{"formula": "reaction Ni(iPr-dad)* → Ni(CH3CH(CH3)NCHCHNC(CH3)CH3)* + H* on Ni/Si-terminated NiSi(010) (axes b < a < c)", "case": "iPr-dad: 1,4-diisopropyl-1,4-diazabutadiene", "xc": "optB88-vdW//rev-vdW-DF2", "remark": "the same calculation in rev-vdW-DF2 missed its lab check; the surface itself rearranges", "energy barrier for the surface reaction from the adsorbed initial state [eV]": 0.61}
{"formula": "gaseous LaCl2(OEt)", "case": "name: dichloro(ethoxo)lanthanum", "xc": "B2GP-PLYP-D3(BJ)//ωB97X-D3(BJ)", "remark": "not checked against measurements", "vertical ionization potential [eV]": 10.19, "adiabatic ionization energy [eV]": 9.31, "vertical electron affinity [eV]": 0.94, "electron affinity E(optimized neutral) − E(optimized anion) [eV]": 1.03, "anion VDE [eV]": 1.15}
{"formula": "the aqueous cleavage of the Si-Si bond of Si(OH)3-SiH2F (a cluster model of silicon) by water", "case": "3 further explicit waters, in pure water, associative path", "xc": "ωB97M-V/SMD//B3LYP-D4", "remark": "this method missed its lab check; the change with temperature is unreliable", "Gibbs free energy barrier at 80 °C (largest rise from the reactants or any preceding minimum) [kJ/mol]": 107.6, "base-10 logarithm of the per-bond Eyring rate (s⁻¹) in neat water at 80 °C": -3.0, "Gibbs free energy barrier at 160 °C (largest rise from the reactants or any preceding minimum) [kJ/mol]": 123.2, "base-10 logarithm of the per-bond Eyring rate (s⁻¹) in neat water at 160 °C": -1.9}
{"formula": "low-cristobalite SiO2(101) with 4.9 NH2 per square nanometre", "case": "etch step (*O)2SiF2 + H2O(g) → (*O)SiF2(OH) + *OH (H2O breaking the Si-O back bond; once the site has reacted with 1 HF), 1.63 nm² cell", "xc": "RPBE//r2SCAN+rVV10", "remark": "r2SCAN+rVV10 missed its lab check on barriers; the surface is metastable, as it has a lower form", "E_act (adsorbed reactants → TS) [eV]": 1.47, "E(TS) − E(separated reactants) [eV]": 1.39, "activation energy of the reverse reaction [eV]": 0.79}
{"formula": "tetragonal ordered Mg0.5Zn0.5Se", "sg": "P-4m2", "case": "substitutional Bi impurity at the Se site, an ordered alloy", "xc": "r2SCAN+rVV10", "Bi–Zn nearest-neighbour bond length for charge +3 [angstrom]": 2.75, "Δr(Bi) from the lattice site, q = +3 [angstrom]": 1.14}
{"formula": "amorphous phase of In-Ga-Zn-O with 1:3:6 cation stoichiometry", "case": "O atom (bonded to 2 Ga and 1 Zn; 2.72 Å from the defect) at an O vacancy holding one H (charge -1; as H on metal; the missing O was bonded to 1 Ga and 3 Zn; nearest metals Ga at 1.8 Å, Zn at 2.0 Å, Zn at 2.0 Å, Zn at 2.6 Å and In at 3.3 Å)", "xc": "r2SCAN", "remark": "not checked against measurements; a learned potential made the glass; it may ionize in a larger cell; metals trap two of the electrons, and in HSE06 such forms are almost never as stable as charge +1; without the cell's charged background, about 0.2 eV higher per unit of positive charge; with the core hole its sign may differ", "initial-state oxygen 1s core-electron binding energy minus its mean value in the film without defects [eV]": -0.10, "initial-state O 1s core-level binding energy shift relative to the same atom in the defect-free structure [eV]": 0.09}
{"formula": "β-Si3N4", "sg": "P63/m", "case": "Hf on Si's site next to a vacancy of N, on the N site with 3 Si neighbours at a mean 1.73 Å, net spin 0 μB at charge +1 and 1 μB at charge 0", "xc": "HSE06", "remark": "such values missed their lab check", "Franck–Condon shift d_FC in charge state +1, from the geometry of charge state 0 [eV]": 0.83, "dimensionless Huang–Rhys coupling constant S for the defect relaxing in charge state +1 from its charge 0 geometry": 21, "effective vibrational energy ħΩ of the charge +1 state along the +1/0 configuration coordinate [meV]": 33, "Franck–Condon shift d_FC in charge state 0, from the geometry of charge state +1 [eV]": 0.88, "dimensionless Huang–Rhys coupling constant S for the defect relaxing in charge state 0 from its charge +1 geometry": 21, "effective vibrational energy ħΩ of the charge 0 state along the +1/0 configuration coordinate [meV]": 35}
{"formula": "gaseous LiF", "case": "name: lithium fluoride", "xc": "binary-encounter-Bethe (BEB) theory on G0W0 levels//ωB97X-D3(BJ)", "remark": "not checked against measurements", "electron energy at which the ionization cross section peaks [eV]": 91}
{"formula": "uncovered (111) face of copper", "case": "N atom (bonded to 2 C and Si, and to Cu of the surface) of intact adsorbed SiH2(NEt2)2, coverage 0.67 per nm²", "xc": "RPBE ΔSCF on r2SCAN+rVV10 geometries", "remark": "not checked against measurements", "core-level N 1s binding-energy shift (relative to N bonded to 2 C and Si in gaseous SiH2(NEt2)2, after adding the adsorbate-free surface's work function) [eV]": -0.20}
{"formula": "elementary step HCHO(ad) → HCO(ad) + H(ad) on acac-modified Rh(111) (ligand density 1.9 nm⁻²)", "case": "1.57 nm² cell, acac: acetylacetonate", "xc": "r2SCAN+rVV10//rev-vdW-DF2", "remark": "the same calculation in rev-vdW-DF2 missed its lab check on clean surfaces' barriers; any barrier to entering the layer is left out; the slab's lower magnetic state isn't used", "E_TS − E(gas-phase reactant) [eV]": -1.25}
{"formula": "reaction Mo(CH2CHCH2)Cp(CO)2* → Mo(CH2CHCH2)(CO)2* + (Cp)* on Mo(321) precovered with 1.8 CH2CHCH2 per nm²", "case": "1.67 nm² cell", "xc": "harmonic transition-state theory on rev-vdW-DF2", "remark": "this method missed its lab check on clean surfaces' barriers; the layer rearranges into a higher form than its reference, and a lower one may exist; the search may have missed a lower arrangement of the layer; may be too fast, as any rise to the separated fragments isn't counted", "log10(s_r) at 300 °C, with s_r the reactive sticking coefficient without blocking by the layer": 0.0}
{"formula": "pristine bixbyite-type In2O3(111)", "case": "Cl atom (bonded to 2 In of the surface) of reacted HfCl4 (split into Cl3Hf (on In and O) and Cl (on In)), coverage 0.56 per nm²", "xc": "HSE06 ΔSCF on r2SCAN+rVV10 geometries", "remark": "not checked against measurements; other products may be lower", "Cl 2p3/2 core-level shift (CLS) from the line of Cl bound to Hf in gas-phase HfCl4 [eV]": -2.87}
{"formula": "O-site Cl in amorphous In-Ga mixed oxide ([In]:[Ga] = 2:1)", "case": "at an O site originally bonded to Ga at 1.87 Å, Ga at 1.89 Å, In at 2.41 Å, In at 2.47 Å", "xc": "HSE06 (relaxed in HSE06)", "remark": "a learned potential made the glass; not checked against measurements; one site in one model; includes a lasting rearrangement of the glass", "ΔE_rxn of O vacancy filling (½Cl2 reference, charge 0 → +1, E_F = E_C, negative when favored) [eV]": -2.16}
{"formula": "cleavage of CH2C(CH2)NH2* into CH2C(CH2)NH* and H* on Al/Cu-terminated η2-CuAl(001) (setting with b shortest and a longest)", "xc": "rev-vdW-DF2", "d(N–H) at the transition state for the bond being cleaved [angstrom]": 1.42, "transition-state imaginary-mode wavenumber with immobile slab atoms, sign dropped [cm-1]": 950, "transition-state net Bader charge of the adsorbate [e]": -1.34, "ZPE(TS) − ZPE(reactant state) [eV]": -0.21}
{"formula": "the product complex of the gas-phase abstraction Si(OCH3)4 + O → Si(OCH2)(OCH3)3 + OH", "case": "triplet", "xc": "ωB97X-D3(BJ)", "ΔS(298 K, 1 bar) relative to separated reactants [J/(mol K)]": -88.4, "Hirshfeld partial charge summed over the first reactant's atoms [e]": 0.19, "excess of spin-up over spin-down electrons on the first reactant's atoms": 1.02}
{"formula": "sapphire (aluminium oxide)", "case": "substitutional Mg impurity at the Al site paired with a substitutional C impurity at the O site, charge 0, C1 symmetry, local vibrational mode: the only one", "xc": "r2SCAN", "fraction of the mode's kinetic energy localized on the defect's C atom": 0.72, "normalized kinetic energy distribution (KED) weight in the mode for a neighboring Al atom 1.93 Å away from the defect's C": 0.12, "normalized kinetic energy distribution (KED) weight in the mode for a neighboring Al atom 1.99 Å away from the defect's C": 0.04, "tilt of the defect C atom's oscillation direction away from the c-axis [°]": 49}
{"formula": "MgZn7Se8", "sg": "F-43m", "case": "Ir on Zn's site, an ordered alloy, on the 4b site with 4 Se neighbours at a mean 2.47 Å", "xc": "r2SCAN with HSE06 band edges", "remark": "spin-orbit coupling matters here, and is left out; less sure for a partly filled d or f shell; the host's gap may be too narrow", "double donor level (+2/+1) above E_v [eV]": 0.39, "double donor level (+2/+1) below E_c [eV]": 2.11, "donor level (+1/0) above E_v [eV]": 0.84, "donor level (+1/0) below E_c [eV]": 1.66, "acceptor level (0/-1) above E_v [eV]": 2.26, "acceptor level (0/-1) below E_c [eV]": 0.23}
{"formula": "F-terminated m-ZrO2(-111) (18.0 F nm⁻²)", "case": "ligand transfer F* + Al(C2H5)3 → C2H5* + AlF(C2H5)2, which hands C2H5 to a top Zr atom (originally bonded to 5 F and 3 O), 1.33 nm² cell", "xc": "r2SCAN+rVV10", "remark": "not checked against measurements; the starting site has a lower form; the surface is metastable, as it has a lower form", "most strongly bound state energy found, relative to the isolated reactants [eV]": -1.93, "ΔE (most strongly bound state found → separated products) [eV]": 2.01}
{"formula": "Al(CH3CH(CH2)CH3)(EtCp) adsorbed on Al-terminated NiAl(100)", "xc": "RPBE//rev-vdW-DF2", "remark": "the same calculation in rev-vdW-DF2 missed its lab check; an adsorbate's ring lies on the surface, and has nearly left its metal; some starts fell apart, so it may be short-lived", "formation energy referenced to solid Al and gas-phase CH4 and H2 [eV]": 10.44}
{"formula": "clean rutile TiO2 (110) surface", "case": "ordered monolayer of the alcohol C4H10O (R-OH → RO* + H*, R = butyl, H* on a surface anion), 2.61 molecules per nm², 1 per cell", "xc": "optB88-vdW on rev-vdW-DF2 geometries", "remark": "this kind of calculation missed its lab check; sensitive to the slab's thickness; such changes were mostly too negative", "WF shift vs. uncoated substrate (flat-band vacuum-level step) [eV]": -1.43}
{"formula": "La2Si2O7 (amorphous)", "case": "reaction Si-O + CH3OH → Si-OCH3 + H-O of one molecule with one Si-O bond, at one 1.66 Å bond picked as typical, with the attacked Si bonded to 4 O, and the leaving O to 2 Si at an angle of 118° to the bond", "xc": "r2SCAN on r2SCAN+rVV10 geometries", "remark": "barely checked against measurements; a learned potential made the glass; other bonds change too; probably about 0.2 eV too low, to judge by coupled cluster on molecules; the search is unsure in glasses with a metal", "E(TS) − E(free molecule) − E(empty glass) [eV]": 2.99}
{"formula": "ordered Hf0.5Zr0.5O2", "sg": "Pc", "case": "substitutional N impurity at the O site, polar orthorhombic phase, Hf and Zr in alternate (001) planes, charge +2, at a 3-fold site of O, C1 symmetry", "xc": "r2SCAN", "N–O bond length at the defect [angstrom]": 1.400, "total spin moment m_spin [Bohr magnetons]": 1}
{"formula": "*HCN → *CN + *H over Ir(100)", "xc": "optB88-vdW//rev-vdW-DF2", "remark": "the same calculation in rev-vdW-DF2 missed its lab check", "energy barrier for the surface reaction from the adsorbed initial state [eV]": 0.75, "E_TS − E(gas-phase reactant) [eV]": -1.39}
{"formula": "wurtzite gallium(III) nitride", "sg": "P63mc", "case": "substitutional Ge impurity at the Ga site paired with a substitutional Cd impurity at the Ga site, charge +1, spin 1/2, about C1 symmetry, nucleus: N with 3 Ga at 1.90 to 1.93 Å and 1 Cd at 2.13 Å, 3.54 Å from the atom with the most spin", "xc": "HSE06", "net p-electron spin within the atom's projector augmented-wave sphere [electrons]": 0.051}